bare Cu(111), ordered monolayer of the phosphonic acid C6H6F9O3P (R-PO(OH)2 → RPO3H* + ½ H2, R = 1H,1H,2H,2H-perfluorohexyl), 2.6 molecules per nm², 1 per cell
functional: optB88-vdW on rev-vdW-DF2 geometries
remark: this kind of calculation missed its lab check; such changes were mostly too negative; noisy by about 0.05 eV
change in work function on coating: -0.68 eV